DFT results

- tetragonal MgMoCu2 (P4/mmm): PBEsol cell volume per atom 14 A^3/atom
- tetragonal Ti6Mo2Cu3Ni (I4mm): EAM (force field) cell volume per atom 15 A^3/atom
- tetragonal AlB2N3 (I-4m2): PET-MAD-S 1.6 (machine-learned potential) cell volume per atom 7 A^3/atom
- monoclinic Ti2SSe3 (Pm): rVV10 cell volume per atom 22 A^3/atom